Task: estimate the LC-ωPBE-D3(BJ)/SMD//B3LYP-D4 result for Si–N bond cleavage in SiH(NH2)2–NHSiH3 (cluster model of H-rich nitride or polysilazane) by HF in aqueous solution (extra explicit waters: 3, etchant: 1 M, mechanism: associative) (remark: this method missed its lab check; probably overstates the barrier, as another protonated group would leave first; ωB97M-V's Si-N barriers are far below those from measured etch rates).
Answer: Gibbs energy of activation at 25 °C taken as the largest increase from the reactants or any preceding minimum 61.9 kJ mol⁻¹ and log10 of the pseudo-first-order Eyring rate constant per bond in s⁻¹ at 25 °C and 1 mol/L etchant 1.9